Q: What does HSE06 give for the (110) surface plane of NiPd2Te4 in No. 12 (7.6 Å thick layer)?
A: The work function is 4.85 eV.

Q: What does r²SCAN+SOC give for the (100) surface of Hf4NbC5 in I4/m (14.5 Å film) (remark: doubtful: it includes the strain energy of another functional's geometry)?
A: The surface energy is 2.57 J/m².